Q: What does r2SCAN+rVV10 give for Ir adatom on graphene, biaxial tensile strain ε = 3%, single-adatom limit?
A: The distance to the nearest C atom (at its lowest site) is 2.05 Å, the height above the clean surface's outermost atom (at its lowest site) is 2.05 Å, the Bader charge (at its lowest site) is 0.14 e and the magnitude of its Hirshfeld spin moment (at its lowest site) is 1.02 μB.